Computed values

Si$_{28}$B$_6$P$_4$O$_{75}$ glass (a borophosphosilicate with Si, B and P in the atomic proportions 14:3:2), reaction B-O + NH3 → B-NH2 + H-O of one molecule with one B-O bond, at one 1.36 Å bond picked for a low product, with the attacked B bonded to 3 O, and the leaving O to 1 B and 1 Si at an angle of 149° to the bond, with the molecule beside it, before it reacts; r²SCAN+rVV10 (remark: the glass is a bond-switching model); B(attacked)–O(leaving) distance: 1.43 Å; B–N_mol distance at the attacked B: 1.66 Å; r(N_mol···H_transferred): 1.02 Å; d(O_leaving–H_transferred): 2.80 Å